hexagonal CoMnGe (P-62m, No. 189), (10-10) facet, film thickness 5.3 Å | DFT (PBEsol) | average distance from each atom to its closest neighbor: 2.349 angstrom | film thickness measured between the outermost atomic centers: 3.861 angstrom | minimum interatomic distance: 2.279 angstrom
monoclinic Zr₆C₅O (C2/m, No. 12), (0 1 0) facet, film thickness 9.9 Å | r2SCAN meta-GGA | average distance from each atom to its closest neighbor: 2.221 angstrom | film thickness measured between the outermost atomic centers: 8.113 angstrom | minimum interatomic distance: 2.184 angstrom
AgAlSe2 (R-3m), (11-20) surface, 3.7 Å film | r2SCAN meta-GGA | average distance from each atom to its closest neighbor: 2.449 angstrom | film thickness measured between the outermost atomic centers: 2.349 angstrom | minimum interatomic distance: 2.410 angstrom
orthorhombic MoTi₂Ge₂Si₄ (C222, No. 21), (0 0 1) facet, film thickness 13.1 Å | r2SCAN meta-GGA | average distance from each atom to its closest neighbor: 2.552 angstrom | film thickness measured between the outermost atomic centers: 11.04 angstrom | minimum interatomic distance: 2.499 angstrom
orthorhombic NiLa₂S (Cmcm, No. 63), (0 0 1) facet, film thickness 8.2 Å | DFT (PBEsol) | average distance from each atom to its closest neighbor: 2.703 angstrom | film thickness measured between the outermost atomic centers: 6.254 angstrom | minimum interatomic distance: 2.396 angstrom
orthorhombic PdPt₃W₂ (Pmm2, No. 25), (1 1 0) facet, film thickness 4.5 Å | r2SCAN meta-GGA | average distance from each atom to its closest neighbor: 2.598 angstrom | film thickness measured between the outermost atomic centers: 2.374 angstrom | minimum interatomic distance: 2.466 angstrom
rhombohedral B₂PSb (R3m, No. 160), (11-20) facet, film thickness 5.2 Å | r2SCAN meta-GGA | average distance from each atom to its closest neighbor: 2.039 angstrom | film thickness measured between the outermost atomic centers: 4.237 angstrom | minimum interatomic distance: 1.885 angstrom
trigonal Ga₂V₃TaC₂ (P3m1, No. 156), (11-20) facet, film thickness 7.4 Å | r2SCAN meta-GGA | average distance from each atom to its closest neighbor: 2.145 angstrom | film thickness measured between the outermost atomic centers: 6.078 angstrom | minimum interatomic distance: 1.903 angstrom